Computed values

Task: estimate the PBEsol result for HfO$_{2}$ (polar orthorhombic, No. 29) doped with Y on 3.12% of cation sites and F on 1.56% of anion sites (stress-free, one Hf$_{31}$YO$_{63}$F SQS, monodomain, 1 = long axis, 3 = polarization direction with fluorite as the nonpolar reference) (remark: not checked against measurements).
Answer: stiffness coefficient C44 90 GPa, stiffness coefficient C55 90 GPa and stiffness coefficient C66 130 GPa